Calculated properties

formula	functional	remark	result
gas-phase reaction SiCl2(CO) → SiCl2 + CO	ωB97M-V//PBE0-D3(BJ)	not checked against measurements	bond-breaking enthalpy at 298 K -9.8 kJ mol⁻¹; reaction Gibbs energy, ΔrG, at T = 298 K and p = 1 bar -48 kJ mol⁻¹; reaction Gibbs energy, ΔrG, at T = 500 K and p = 1 bar -76 kJ mol⁻¹; reaction Gibbs energy, ΔrG, at T = 700 K and p = 1 bar -103 kJ mol⁻¹
the gas-phase reaction BCl3(NMe3) → BCl3 + NMe3	PBE0-D3(BJ)	this method missed its lab check	bond-breaking enthalpy at 298 K 126.9 kJ mol⁻¹; entropy of reaction at 298 K and 1 bar 183 J/(mol K)